DFT results

ordered Pd2Al0.5Ga0.5S3 in P1 by PET-MAD-S 1.6 (machine-learned potential) => shear modulus (Hill average) 29.39 GPa, Young's modulus (Hill average) 78.62 GPa, highest zone-centre vibration of the computed cell 465.9 cm⁻¹, energy of mixing from Pd2GaS3 and Pd2AlS3 in the Cm structure 0.454 meV/atom, Poisson's ratio (Hill average) 0.337, longitudinal speed of sound in a polycrystal 4.812 km/s
IrPt7 in Fm-3m, neutral Ir-on-Pt antisite (Ir_Pt) (next to 2 Ir and 10 Pt), 32 atoms per supercell by optB88-vdW => density of states within about 0.4 eV of the Fermi level 1.474 states/eV per atom
Ag3Au5Ga6 in Amm2 by DFT (PBEsol) => volume 17 Å³ per atom
CuAlSSe in Ama2 by HSE06 hybrid DFT => volume 20 Å³ per atom
AgInBi in F-43m, (110) surface, film thickness 4.8 Å by DFT-LDA (remark: doubtful: it includes the strain energy of another functional's geometry) => surface energy 0.6 J/m²
Rb2HgGeSe4 in I-4 by DFT (PBEsol) => hole mass (harmonic mean over directions) 0.622 m_e
TaNb3Pt8 in Immm by DFT (PBEsol) (remark: doubtful: the cell and its end members may not have kept one structure) => energy of mixing from TaPt2 and NbPt2 in the I4/mmm structure 0.088 meV/atom
Cu2Te2O5Cl2 in P-4, S-on-Cl substitution (S_Cl), with 25% sulfur by r2SCAN meta-GGA (remark: not the ground state) => net spin moment of the cell 3 μB, largest spin moment on one atom 0.657 μB
BaThSb2 in R-3m, (11-20) surface, 4.6 Å film by DFT (PBEsol) => surface energy 0.7 J/m²
Ag2CuSbSe4 in I-42m, (100) surface, film thickness 14.3 Å by r2SCAN+SOC => work function 5.1 eV
Ba4Ge2O in P21/m by DFT (PBEsol) => density of states within about 0.4 eV of the Fermi level 0.388 states/eV per atom
BaPt2Zn2 in I4/mmm, (100) surface, film thickness 6.5 Å by HSE12s (remark: doubtful: it includes the strain energy of another functional's geometry) => surface energy 0.9 J/m²
KBe4As3 in P4/mmm, neutral As vacancy (8-fold site), 32-atom cell by DFT (PBEsol) (remark: doubtful: the moment doesn't fit the electron count, so bands are partly filled on this k-mesh) => net spin moment of the cell 0.777 μB, largest spin moment on one atom 0.031 μB
YPd2Au8 in C2/m by r2SCAN meta-GGA => formation energy -0.3 eV per atom
Ta8V in I4/mmm, Hf-on-Ta substitution (Hf_Ta) (14-fold site), site fraction 1/24 by HISS => density of states within about 0.4 eV of the Fermi level 1.098 states/eV per atom
ordered In0.2Al0.8As0.2P0.8 in Imm2 by r2SCAN meta-GGA => mean electron effective mass 0.34 electron masses
Mn2Ir, (010) film, about 7 Å thick, with Ru for the outermost Ir by DFT (PBEsol) (remark: doubtful) => mean distance to the nearest neighbour 2.416 Å, height between the outermost atoms 5.816 Å, distance from a replaced site to the nearest atom of the rest of the film 2.429 Å
ZrWCoSi2 in I-4m2, (100) surface, 3.7 Å film by HSE06 hybrid DFT => largest spin moment on one atom 1.603 μB
Ag5Al3 in C2/m by DFT (PBEsol) => density of states within about 0.4 eV of the Fermi level 0.247 states/eV per atom
Mg4AgCu in I422, (100) surface, 13.0 Å film by r2SCAN meta-GGA => mean distance to the nearest neighbour 2.712 Å, distance between the film's outermost nuclei 11.67 Å, shortest distance between two atoms 2.654 Å
Pb6S2Se3Te in P-1, neutral Se monovacancy (V_Se) (site 2 of 2), pure-element reservoirs, 36-atom supercell by BEEF-vdW (remark: doubtful: it includes the strain energy of another functional's geometry) => formation energy 2.1 eV
YPd7Si2 in I4/mmm by SevenNet-l3i5 (machine-learned potential) => formation energy -0.8 eV per atom
Zr2MoGe2 in P4/mbm by DFT (PBEsol) (remark: without LO-TO splitting) => highest zone-center phonon frequency 299 cm⁻¹
BaIr2BAs in I4mm, (100) surface, 7.9 Å film by DFT-LDA => density of states within about 0.2 eV of the Fermi level 0.452 states/eV per atom
ordered Hf0.5Zr1.5N in Amm2, (010) surface, film thickness 15.2 Å by HSE06 hybrid DFT => density of states within about 0.2 eV of the Fermi level 0.428 states/eV per atom
TaNb2W8 in C2/m by HSE06 hybrid DFT (remark: doubtful: it includes the strain energy of another functional's geometry) => formation energy -0.1 eV per atom
Sc2Cd in Fmmm by DFT-LDA => density of states within about 0.4 eV of the Fermi level 1.351 states/eV per atom
Mg3Pd2Ag3 in P-62m by r2SCAN meta-GGA => formation energy -0.4 eV per atom
YScSe2 in R3m, neutral Se monovacancy (V_Se) (site 2 of 2), 28 atoms per supercell by r2SCAN meta-GGA => mean outward shift of the defect site's first shell of neighbours 0.015 Å, largest shift of a host atom 0.036 Å
NiAs-type ScTe by r2SCAN meta-GGA => density of states within about 0.4 eV of the Fermi level 0.775 states/eV per atom
BePbSb2 in I-42d by r2SCAN meta-GGA => density 6.488 g/cm³, mean distance to the nearest neighbour 2.580 Å, lattice constant a 6.159 Å, lattice constant c 12.41 Å, mean distance from Pb to its 4 nearest neighbours 2.918 Å
Ti2CuNiAl10 in Pm by SevenNet-0 (machine-learned potential) => formation energy -0.1 eV per atom